DFT results

tetragonal K2TlCuCl5 in P4/mmm | r²SCAN+U+rVV10 | volume per atom: 26.2 Å^3/atom
orthorhombic C6H4Cl2CoN2 in Pnma | r²SCAN+rVV10 | local magnetic moment on Co: 2.51 μ_B